First-principles data

Formula  Symmetry  System  Functional  Theoretical largest gap near E_F [eV]  Theoretical HOMO-LUMO gap [eV]
trigonal AsFrO6Te  P312  neutral vacancy on the oxygen sublattice (V(O)), 27-atom cell  HSE06  3.692  3.692